DFT results

| Formula | Space group | Theory | Result |
|---|---|---|---|
| NpIn$_{2}$Ba$_{3}$O$_{9}$ | P$\bar{3}$m1 | r²SCAN | splitting between the top valence band and the next same-spin band 0.00 eV |
| AuSrF$_{6}$ | P$\bar{1}$ | r²SCAN | splitting between the top valence band and the next same-spin band 1.18 eV |
| Fe2(C2O4)(HPO4)2·4H2O | P21/c | r2SCAN+U+rVV10 | splitting between the top valence band and the next same-spin band 0.00 eV |
| PbAg$_{3}$Na$_{4}$F$_{12}$ | Im$\bar{3}$ | r²SCAN | splitting between the top valence band and the next same-spin band 0.00 eV; depth of the opposite-spin valence-band top below the VBM 0.65 eV |
| VHgTeO$_{6}$ | C2/c | r²SCAN | splitting between the top valence band and the next same-spin band 0.00 eV |
| PuCe$_{2}$K$_{3}$Se$_{6}$ | C2/m | r2SCAN+rVV10 | splitting between the top valence band and the next same-spin band 0.00 eV; depth of the opposite-spin valence-band top below the VBM 1.61 eV |
| VTiSc$_{2}$O$_{6}$ | R3 | r2SCAN+U | splitting between the top valence band and the next same-spin band 0.02 eV |
| Rb2InCrBr6 | Fm-3m | r2SCAN+U+rVV10 | splitting between the top valence band and the next same-spin band 1.05 eV |